ordered CdTe$_{0.8}$S$_{0.2}$ in R3m, No. 160 by r2SCAN+rVV10 => electron mass m* in the basal (ab) plane 0.13 mₑ, c-axis electron effective mass 0.12 mₑ
RuAsSe in P21/c by r²SCAN => electron effective mass along an axis tilted 9 degrees from [101] 0.81 mₑ, electron effective mass along an axis tilted 8 degrees from [10−1] 2.5 mₑ, effective electron mass in the b direction 3.7 mₑ
BaBi2Te4 in Cmcm by r2SCAN+rVV10 => electron effective mass along [100] 0.10 mₑ, effective electron mass in the b direction 0.25 mₑ, c-axis electron effective mass 0.60 mₑ
BaCoOS in Cmcm, No. 63 by r²SCAN => electron effective mass along [100] 1.4 mₑ, effective electron mass in the b direction 1.8 mₑ, c-axis electron effective mass 13 mₑ
F$_{6}$MnMoNa in P-31c, No. 163 by r2SCAN+U => electron mass m* in the basal (ab) plane 0.57 mₑ, c-axis electron effective mass 0.62 mₑ
NaSi2BO6 in C2/c by r²SCAN => electron effective mass at 12° from the c axis 0.51 mₑ, effective electron mass in the b direction 0.54 mₑ, electron eff. mass (12° off the (100) normal) 0.58 mₑ
BaMn2V2O8 in I41/acd by r2SCAN+U => electron mass m* in the basal (ab) plane 26 mₑ, c-axis electron effective mass 15 mₑ
Sr5Ca3Mn3Ti5O24 in P1 by r2SCAN+U => electron effective mass at 11° from the c axis 0.37 mₑ, m$_{e}$* at 11° from the (010) plane normal 0.38 mₑ, electron effective mass along [100] 23 mₑ
CsP$_{2}$S$_{8}$Ti in Cc, No. 9 by r2SCAN+rVV10 => electron eff. mass (9° off the (100) normal) 29 mₑ
CrMg$_{5}$Se$_{6}$ in C2/m, No. 12 by r²SCAN => effective electron mass in the b direction 2.5 mₑ, conduction-band effective mass along the [101] axis 3.4 mₑ, conduction-band effective mass along the [10−1] axis 7.4 mₑ
LaOS in Cmce by r²SCAN => c-axis electron effective mass 0.49 mₑ, effective electron mass in the b direction 0.51 mₑ, electron effective mass along [100] 7.8 mₑ
Cl$_{6}$Cs$_{2}$PdZn in I4/mmm, No. 139 by r2SCAN+rVV10 => electron mass m* in the basal (ab) plane 2.4 mₑ, c-axis electron effective mass 1.2 mₑ